1. CdBr2 (space group P63mc): r2SCAN+rVV10 distance to the next valence band 0.00 eV
2. Rb$_{2}$LiCuCl$_{6}$ (space group #225): DFT (r2SCAN) electron density of states mass 1.6 m_e, effective density of conduction states at 300 K 5.1e+19 per cm³, distance to the next conduction band of its spin 0.21 eV, hole mass 1.8 m_e, hole density of states mass 3.5 m_e, effective density of valence states at 300 K 1.6e+20 per cm³
3. IrSI (space group #59): r2SCAN+rVV10 hole density of states mass 0.46 m_e, effective density of valence states at 300 K 8e+18 per cm³, distance to the next valence band 0.71 eV
4. Cs$_{3}$Mg$_{2}$Br$_{7}$ (space group #139): r2SCAN+rVV10 theoretical band gap 4.0 eV